Computed values

| Compound | Symmetry | System | Method | Remark | Result |
|---|---|---|---|---|---|
| palladium tin selenide (PdSnSe$_{4}$) | C2/m | - | rev-vdW-DF2 | - | lowest Γ-point phonon frequency excluding acoustic modes (imaginary reported as negative) 77.31 cm^-1 |
| K2PbSeSO8 | R3m, #160 | - | DFT-LDA | doubtful: the cell and its end members may not have kept one structure | mixing enthalpy with respect to R$\bar{3}$m K$_{2}$PbS$_{2}$O$_{8}$ and R$\bar{3}$m K$_{2}$PbSe$_{2}$O$_{8}$ 4.717 meV atom⁻¹ |
| Cs8AsPI2 | C2/m | - | r2SCAN meta-GGA | - | average distance between As and its 8 nearest neighbours 3.681 angstrom; average distance between P and its 8 nearest neighbours 3.632 angstrom |
| CaSbO2Cl | P21/m | +2% biaxial strain in the (001) plane, other dimensions held | evGW@r2SCAN | - | calculated band gap E$_{g}$ 5.68 eV |